DFT results

formula; symmetry; method; result
tetragonal ScRh3Al2; P4/mmm, No. 123; r²SCAN; "colour CIELAB (L*) 74; colour CIELAB (a*) 1; colour CIELAB (b*) 6; colour CIELAB (C*) 6"
monoclinic ordered Mg0.5Cd0.5S; C2/m, No. 12; r²SCAN; volume 22.7 Å³/atom
hexagonal ScIrIn; P-62m, No. 189; r²SCAN; "plasma frequency 3.48 eV; rms Fermi velocity 3.79 ×10⁵ m/s; resistivity times mean free path 17.7 ×10⁻¹⁶ Ω m²; lowest plasma frequency 3.27 eV; highest plasma frequency 3.88 eV; resistivity times mean free path along best axis 14.7 ×10⁻¹⁶ Ω m²"
NH4BF4; Pnma; r²SCAN; r2SCAN gap without the coupling 8.79 eV
tetragonal RhCuGa4; I4_1/amd, No. 141; r²SCAN; "reflectance (450 nm) 56 %; reflectance (550 nm) 56 %; reflectance (633 nm) 70 %; reflectance (650 nm) 73 %"
tetragonal Sc2CoAl4Ge2; I4/mmm, No. 139; r²SCAN; "field gradient Vzz (Sc) -0.43 ×10²¹ V/m²; field gradient's asymmetry (Sc) 0.00; quadrupole coupling size (Sc) 2.26 MHz; highest NQR line (Sc) 0.484 MHz; field gradient Vzz (Co) 3.22 ×10²¹ V/m²; field gradient's asymmetry (Co) 0.00"
rhombohedral ZrPd12Au6; R-3, No. 148; r²SCAN; "nearest neighbours (Pd–Pd) 2.78 Å; nearest neighbours (Pd–Au) 2.80 Å; nearest neighbours (Zr–Pd) 2.80 Å"
Ca3PCl3; Pm-3m; r2SCAN+rVV10; bulk modulus 46 GPa
La3Mg3IrIn2; P-62m; r²SCAN; "resistivity times mean free path along worst axis 30.4 ×10⁻¹⁶ Ω m²; spin polarisation of current 8 %"
C22H24Eu2O16; P-1; r2SCAN+rVV10; "elastic constant (C44) 18.2 GPa; elastic constant (C55) 4.6 GPa; elastic constant (C66) 6.5 GPa; elastic constant (C14) -0.8 GPa; elastic constant (C15) 1.1 GPa; elastic constant (C16) 2.6 GPa"
tetragonal LaMnRuSi2; I-4m2, No. 119; r²SCAN; "log moment slope with log volume 0.85; hydrostatic bulk modulus 118 GPa"
monoclinic TiSbS4; P2/m, No. 10; r2SCAN+rVV10; states at Fermi level with spin-orbit coupling 0.39 per eV per atom